Computed values

NbMoPt4 (space group #47), (110) facet, 4.5-Å-thick slab
functional: r²SCAN
calculated band gap: 0.00 eV

Sr2CrN3 (space group #2), (001) facet, 18.1-Å-thick slab
functional: HSE
calculated band gap: 2.11 eV

Ti2PtCuAl2 (space group #187), (11-20) facet, 6.5-Å-thick slab
functional: MS-B86bl
calculated band gap: 0.00 eV

Zr2PtGe (space group #11), (100) facet, 10.2-Å-thick slab
functional: HISS
calculated band gap: 0.00 eV